Calculated properties

Compound & Space group & System & Theory & Remark & Result \\
\hline
La$_2$IrAg (11$\bar{2}$0) surface & R$\bar{3}$m & thickness t = 12.6 Å & DFT-HSE06 & - & calculated band gap 0.00 eV \\
Mg$_{12}$S$_{10}$TeSe & C2 & - & DFT-HSE06 & - & volume 23.8 Å³/atom \\
Mn$_2$Fe$_3$Pd$_3$Ni$_2$ (110) surface & P4mm & thickness t = 5.7 Å & DFT-HSE06 & not the ground state; doubtful: it includes the strain energy of another functional's geometry & surface energy 1.48 J/m2 \\
Ca$_4$H$_7$F & P$\bar{4}$3m & - & TM & - & mean electron mass 0.62 m_e \\
Cs$_4$CuAg$_3$O$_4$ & Fmm2 & - & DFT (LDA) & - & mean electron mass 0.39 m_e \\
RbGeF2Cl & P21/m & O substituting for Cl, 1 in 6 & DFT-PBEsol & - & net spin moment of the cell 1 μB; largest spin moment on one atom 0.199 μB \\
Sr$_2$Ni$_2$Sn$_2$N & C2/m & - & r²SCAN+rVV10 & - & density of states within about 0.2 eV of the Fermi level 0.484 states/eV per atom \\
Nb$_5$Ga$_2$Sb & I4/mcm & neutral Nb self-interstitial, supercell of 32 atoms & SOGGA & - & density of states within about 0.4 eV of the Fermi level 0.496 states/eV per atom \\
Sr$_2$Bi$_3$ & Immm & - & DFT-r2SCAN & - & density of states within about 0.2 eV of the Fermi level 0.464 states/eV per atom; shear modulus (Hill average) 18.02 GPa; Young's modulus (Hill average) 46.61 GPa; Poisson's ratio (Hill average) 0.293; longitudinal speed of sound in a polycrystal 2.873 km/s; transverse speed of sound in a polycrystal 1.555 km/s \\
NbMo$_2$RuN$_4$ & P3m1 & neutral Nb vacancy defect, supercell of 32 atoms & SG4 & - & density of states within about 0.4 eV of the Fermi level 0.542 states/eV per atom \\
VPd$_5$As & P4/mmm & neutral Pd vacancy defect (12-fold site), supercell of 28 atoms & PBEsol+DMFT & - & largest lasting moment of a d shell in the paramagnet 2.358 μB; largest instantaneous moment of a d shell 2.767 μB \\
Ca$_2$Pd$_3$Al$_4$Ge & P$\bar{4}$m2 & Si substitutional on Al (site 3 of 3), 25% Si doping & DFT-PBEsol & - & density of states within about 0.4 eV of the Fermi level 0.446 states/eV per atom \\
Mg14GaSn & P4/mmm & neutral Ga interstitial, 32-atom cell & DFT-r2SCAN & - & density of states within about 0.4 eV of the Fermi level 0.365 states/eV per atom \\
Mg$_7$In$_4$Sn & P$\bar{3}$m1 & neutral Mg antisite on the In site (site 1 of 2), 48-atom simulation cell, with respect to the elemental phases & PET-OMat-S (machine-learned potential) & - & defect formation energy 0.26 eV \\
ordered MgS$_{0.5}$Te$_{0.5}$ (110) surface & I$\bar{4}$2d & thickness t = 10.7 Å & MS1 & - & ionization energy 5.94 eV \\
AlN & Fm-3m & Se substituting for Al, 1 in 27 & DFT-r2SCAN & - & net spin moment of the cell 1 μB; largest spin moment on one atom 0.378 μB \\